Calculated properties

With RPBE//r²SCAN+rVV10, we obtain for the reaction RuCp2 → Ru(C5H5)* + C5H5* (dissociative adsorption) on bare TiN(100) surface (1.16 nm² surface cell) (remark: r2SCAN+rVV10 missed its lab check on barriers; a barrierless path may exist; a higher saddle may lie on the way; the saddle covers only a later part of the step; the saddle covers only part of the step) a reverse barrier of 0.27 eV.
Calculations on an N atom (bonded to 1 H at 1.01 Å and 2 Si at 1.67 to 1.72 Å; 5.7 Å from the defect's centre; 1.5 Å into the amorphous Si3N4 from the interface) at an N vacancy (charge 0; spin moment 1 μB; 1.2 Å into the amorphous Si3N4 from the interface) in a stack of Si3N4 on Si(111) with PBEsol ΔSCF on HSE06 geometries (remark: atoms' shifts narrowly missed their lab check; one small model of the interface; the mean of any spin-split line) yield a core-level N 1s binding-energy shift (relative to the mean line inside the amorphous Si3N4 without the defect) of 0.05 eV.
With LAK on r²SCAN geometries, we obtain for an O atom (bonded to 3 In; 3.54 Å from the defect) at interstitial H (charge -1; as H on metal; nearest metals Ga at 1.6 Å, Ga at 2.9 Å, In at 3.0 Å, Zn at 3.5 Å and Ga at 3.5 Å) in a-In–Ga–Zn–O with cation ratio In:Ga:Zn = 3:2:1 (remark: such values missed their lab check; a learned potential made the glass; usually not the lowest form at this charge) a quadrupole coupling C_Q of ¹⁷O of 5.09 MHz.
With r2SCAN, we obtain for the rearranged defect that replaces one Al with N in AlPt (P213, #198) a relaxation volume (216-site supercell) of 3.1 Å³, a distance from the defect atom to the nearest Al atom of 1.88 Å and a Bader charge of the N defect atom of -2.34 e.
Calculations on an O atom (bonded to 3 Hf at 2.09 to 2.18 Å; 1.1 Å from the defect's centre; 1.9 Å into the amorphous HfO2 from the interface) at an O vacancy (charge +2; 1.1 Å into the amorphous HfO2 from the interface) in a stack of amorphous HfO2 on single-layer WS2 with PBEsol ΔSCF on HSE06+D3(BJ) geometries (remark: atoms' shifts narrowly missed their lab check; one small model of the interface; atoms move off their sites; the defect has rebonded away from its first site) yield a core-level O 1s binding-energy shift (relative to the mean line inside the amorphous HfO2 without the defect) of 0.39 eV, an initial-state part of the O 1s shift (relative to the mean line inside the amorphous HfO2 without the defect) of 0.53 eV and a final-state (screening) part of the O 1s shift (relative to the mean line inside the amorphous HfO2 without the defect) of -0.14 eV.
With PBEsol ΔSCF on r²SCAN+rVV10 geometries, we obtain for a C atom (bonded to 3 H and N; one of 4 alike) of intact adsorbed SiMe2(NMe2)2 on hydroxylated wurtzite ZnO(0001) (5.6 bridging OH/nm²) (surface coverage 0.92 nm⁻²) (remark: not checked against measurements; the slab has an unscreened polarization field; a bond of the surface opens) a core-level C 1s binding-energy shift (relative to C bonded to 3 H and N in gaseous SiMe2(NMe2)2) of -2.11 eV.
Calculations on C at the W Σ3 (112) symmetric tilt GB with [1-10] tilt axis (bcc) (area per solute atom of 0.74 nm²) with r2SCAN (remark: only its sign was checked against measurements) yield a Rice-Wang change in the work of separation per solute atom (negative if embrittling) (solute left where the cleavage finds it) of -0.24 eV and a change in the work of separation per area (solute left where the cleavage finds it) of -0.05 J/m².
Calculations on a parallel bilayer of MgBr2 in AbC CaB stacking (stacking written from the bottom layer up, anion sites capitalized) with optB86b-vdW (remark: not checked against measurements; sensitive to the choice of valence shells) yield an energy relative to AbC AbC stacking of 56.53 meV per unit cell and an interlayer spacing between the facing atomic planes of 3.811 Å.
With rev-vdW-DF2, we obtain for interstitial Cl in the Ta(110) subsurface (1.6 Cl/nm², most stable site at depth ≤ 2.15 Å) (remark: a host atom moved far off its site) a height of Cl above the clean surface's top atoms of -0.40 Å, a distance from Cl to the nearest Ta of 2.31 Å and a Bader charge of Cl of -1.09 e.
Calculations on the reaction of WCl4I2 with HI to form WCl3I3 and HCl in the gas phase with PBE0-D3(BJ) on a saddle from the learned potential OrbMol-v2 (remark: not checked against measurements; DFT didn't confirm this saddle) yield a transition-state electronic energy relative to the separated reactants (singlet path) of 92.7 kJ/mol.
With HISS, we obtain for interstitial Ga near the a-HfO2/a-In3GaZn2O8 interface (0.0 Å into the amorphous In3GaZn2O8 from interface 2, bonded to 4 O at charge +3, bonded to 1 Ga + 3 O at charge +1) (remark: one site in one model; a metastable level in HSE06; the glass itself may hold the carrier; includes a wider rearrangement of the stack; not converged with the cell's size; the same calculation in HSE06 missed its lab check) a transition level above valence band of amorphous In3GaZn2O8 (+2/+1) of 2.73 eV.
Calculations on the Cl–Hf complex (Cl_O–Hf_Al) in sapphire (aluminum oxide) (global-minimum configuration found for each charge state) with HSE06 (remark: the pair may not be bound; not checked against measurements) yield a change in formation energy at a hydrostatic volume change of -1.5% (charge +2, Fermi level at the valence band top) of 517 meV, a change in formation energy at a hydrostatic volume change of +1.5% (charge +2, Fermi level at the valence band top) of -505 meV, a change in formation energy at -2% biaxial strain in the (001) plane (charge +2, Fermi level at the valence band top) of 1306 meV, a change in formation energy at +2% biaxial strain in the (001) plane (charge +2, Fermi level at the valence band top) of -819 meV, a change in formation energy at -1% strain under uniaxial stress along [100] in the most favourable orientation (charge +2, Fermi level at the valence band top) of 204 meV and a change in formation energy at +1% strain under uniaxial stress along [100] in the most favourable orientation (charge +2, Fermi level at the valence band top) of -182 meV.